Computed values

intermetallic Pd4AuCu3 (P4/mmm) by PBEsol → electronic density of states near the Fermi level (within about 0.4 eV) 0.902 states/eV per atom
GeS2 (I-42d) by PBE0-1/3 → theoretical largest gap near E_F 5.167 eV, theoretical energy gap between occupied and unoccupied states 5.167 eV; vs lab value: GeS2 (phase not stated): band gap 3.4 eV
HfPb5O8 (hafnium lead oxide) (Cccm), dopants on nearby sites by r²SCAN → E_int of the pair (< 0 for attraction) -0.412 eV
Nb3Ru5B2 (niobium ruthenium boride) (P4/mbm), neutral Nb_Ru defect (4-fold site), 40-atom simulation cell by HSE06 → electronic density of states near the Fermi level (within about 0.4 eV) 0.245 states/eV per atom
Ti2NbSb (P4/mmm), (110) surface, 9.7 Å film by HSE06 → theoretical bandgap 0.00 eV
Sc2Ti6AsP3 (Amm2) by PBEsol → electronic density of states near the Fermi level (within about 0.4 eV) 0.757 states/eV per atom, mixing enthalpy with respect to I4mm ScTi3As2 and I4mm ScTi3P2 2.924 meV/atom
Mo2S3Te (C2/m) by rVV10 → bulk modulus K 50 GPa
CdBi2PbO6 (R3), N substituting for O (site 1 of 2), 1 in 24 by PBEsol → energy of substitution 4.22 eV
Cs2SnCl2At2(100) surface (I4/mmm), 8.3 Å slab by r²SCAN → CBM depth below vacuum 2.75 eV
LiN3 (lithium nitride) (C2/m) by B3LYP → theoretical bandgap 5.33 eV
GdH2O2Cl (P2_1/m) by DD-PBE0 → theoretical largest gap near E_F 6.973 eV, theoretical energy gap between occupied and unoccupied states 6.973 eV, maximum spin magnetic moment on a single atom 6.852 μ_B
Hg3S2Te(010) surface (Cc), 6.5 Å slab by MS-PBEl (remark: doubtful: it includes the strain energy of another functional's geometry) → surface energy γ 0.08 J m⁻²
CaCu3Si2Ge2O12 (C2/m) by B3LYP → cell volume per atom 9.1 A^3/atom
Ti8Nb2CrSb5 (C2), Bi substituting for Sb (next to 2 Nb and 8 Ti), 1 in 10 by HSE06 → electronic density of states near the Fermi level (within about 0.4 eV) 0.557 states/eV per atom
CaSeO3 (P2_1/c) by HSE06 → a-axis lattice constant 6.462 angstrom, lattice constant b 6.800 angstrom, lattice parameter c 8.190 angstrom
intermetallic RuRhNiAl3 (P4mm), Ge_Al defect (next to 6 Al, 4 Ni and 4 Ru), on 1 of 12 sublattice sites by PBEsol → electronic density of states near the Fermi level (within about 0.4 eV) 0.316 states/eV per atom